Calculated properties

Q: What does r2SCAN meta-GGA give for the Co-Ni-Pt compound CoNi4Pt3 (C2/m)?
A: The Co 3d contribution to N(E_F) in states per eV per Co atom is 0.80, the Ni 3d contribution to N(E_F) in states per eV per Ni atom is 0.73 and the Pt 5d contribution to N(E_F) in states per eV per Pt atom is 0.46.

Task: estimate the r2SCAN meta-GGA result for the yttrium scandium carbide Y12ScC7 (R-3).
Answer: Y 4d contribution to N(E_F) in states per eV per Y atom 0.50, Sc 3d contribution to N(E_F) in states per eV per Sc atom 0.44 and C 2p contribution to N(E_F) in states per eV per C atom 0.092

Task: estimate the r2SCAN meta-GGA result for Ni5B2P (I4/mcm).
Answer: Ni 3d contribution to N(E_F) in states per eV per Ni atom 0.49, B 2p contribution to N(E_F) in states per eV per B atom 0.26 and P 3p contribution to N(E_F) in states per eV per P atom 0.24

Task: estimate the r2SCAN meta-GGA result for the lanthanum palladium germanide La2Pd2Ge (C2/c).
Answer: La 5d contribution to N(E_F) in states per eV per La atom 0.34, La 4f contribution to N(E_F) in states per eV per La atom 0.034, Pd 4d contribution to N(E_F) in states per eV per Pd atom 0.084, Ge 4s contribution to N(E_F) in states per eV per Ge atom 0.012 and Ge 4p contribution to N(E_F) in states per eV per Ge atom 0.17

Task: estimate the r2SCAN meta-GGA result for the palladium aluminum sulfide Pd8Al2S (C2/m).
Answer: Pd 4d contribution to N(E_F) in states per eV per Pd atom 0.29, Al 3p contribution to N(E_F) in states per eV per Al atom 0.33 and S 3p contribution to N(E_F) in states per eV per S atom 0.51

Q: What does r2SCAN meta-GGA give for the V-Ru-Ir compound V2Ru5Ir (Cm)?
A: The V 3d contribution to N(E_F) in states per eV per V atom is 0.89, the Ru 4d contribution to N(E_F) in states per eV per Ru atom is 0.76 and the Ir 5d contribution to N(E_F) in states per eV per Ir atom is 0.32.

Q: What does r²SCAN+rVV10 give for the barium bismuth phosphide Ba4BiP2 (I-42d)?
A: The Ba 5d contribution to N(E_F) in states per eV per Ba atom is 0.31, the Bi 6s contribution to N(E_F) in states per eV per Bi atom is 0.008, the Bi 6p contribution to N(E_F) in states per eV per Bi atom is 2.25 and the P 3p contribution to N(E_F) in states per eV per P atom is 1.41.

Task: estimate the r2SCAN meta-GGA result for the Sc-Pt compound Sc4Pt3 (R-3).
Answer: Sc 3d contribution to N(E_F) in states per eV per Sc atom 0.71 and Pt 5d contribution to N(E_F) in states per eV per Pt atom 0.18